tetragonal BaF2MgS (P4mm) by r²SCAN -> formation energy -3.18 eV per atom
trigonal Al2C2HfTi3 (P3m1) by r²SCAN -> formation energy -0.80 eV per atom
trigonal Pt3Si3Ti2Zr (P3m1) by r²SCAN -> formation energy -1.08 eV per atom
monoclinic Nb4Pt (C2/m) by r2SCAN+SOC (remark: doubtful: it includes the strain energy of another functional's geometry) -> formation energy -0.26 eV per atom
hexagonal CeHI2 (P6_3/mmc) by LDA -> formation energy -1.45 eV per atom
tetragonal I5InK4 (I4/m) by SCAN (remark: doubtful: it includes the strain energy of another functional's geometry) -> formation energy -1.57 eV per atom
tetragonal LuOsSi3 (I4mm) by optPBE-vdW -> formation energy -0.44 eV per atom
hexagonal C2GaSnV4 (P-6m2) by AM05 -> formation energy -0.49 eV per atom
Pb3HgSTe3 (Amm2) by HSE06 -> formation energy -0.38 eV per atom
tetragonal C3MoNbTa (P4mm) by PET-OMat-S (machine-learned potential) -> formation energy -0.34 eV per atom
Cu2AgSn2 (P-3m1) by r2SCAN+D3(BJ) -> formation energy 0.11 eV per atom
cubic CaSiF6 (calcium fluosilicate) (Fm-3m) by r2SCAN+rVV10+SOC -> formation energy -3.79 eV per atom [experimental value: CaSiF6 (tetragonal): formation enthalpy -2824 kJ/mol (298.15 K)]
MgHgSi2As4 (I-4) by WC -> formation energy -0.18 eV per atom
orthorhombic GaRe5 (Cmmm) by PBEsol -> formation energy 0.17 eV per atom
monoclinic F8Ga2Ta (C2/m) by r²SCAN (remark: doubtful: it includes the strain energy of another functional's geometry) -> formation energy -2.75 eV per atom
rhombohedral As2B5N2Sb (R3m) by MACE-MPA-0 (machine-learned potential) -> formation energy 0.34 eV per atom
trigonal Ag2PdY3 (P-3m1) by PBEsol -> formation energy -0.51 eV per atom
hexagonal KGaO2 (potassium metagallate) (P6_3/mmc) by HSE06 (remark: doubtful: it includes the strain energy of another functional's geometry) -> formation energy -1.73 eV per atom
tetragonal As2Sn2TiZr (P4mm) by LDA (remark: doubtful: it includes the strain energy of another functional's geometry) -> formation energy -0.46 eV per atom
MgAl2Se4 (R-3m) by r2SCAN+D3(BJ) -> formation energy -1.13 eV per atom
cubic GaOSc3 (Pm-3m) by SevenNet-l3i5 (machine-learned potential) -> formation energy -1.66 eV per atom
orthorhombic Al2LiTi3 (Cmmm) by HSE06 -> formation energy -0.14 eV per atom
Cs3Ag2Cl (P4/mmm) by r²SCAN -> formation energy -0.67 eV per atom
rhombohedral As6In7P (R3m) by r²SCAN -> formation energy -0.39 eV per atom
Ta2Se (P4/nmm) by r2SCAN+D3(BJ) -> formation energy -0.53 eV per atom
tetragonal GeLi2S4Sr (I-42m) by r²SCAN -> formation energy -1.46 eV per atom
TiMoS3Te (P3m1) by PBEsol (remark: doubtful: it includes the strain energy of another functional's geometry) -> formation energy -0.92 eV per atom
cubic AgInLaZn (F-43m) by HSE06 (remark: doubtful: it includes the strain energy of another functional's geometry) -> formation energy -0.44 eV per atom
orthorhombic C3SiTa4 (Pmm2) by r²SCAN -> formation energy -0.11 eV per atom
HfZrCo2Zn (Imm2) by HSE06 -> formation energy -0.08 eV per atom
orthorhombic GeSi2Ti2V (Cmmm) by r²SCAN -> formation energy -0.42 eV per atom
TaTi2Mo5 (I4/mmm) by r²SCAN -> formation energy -0.10 eV per atom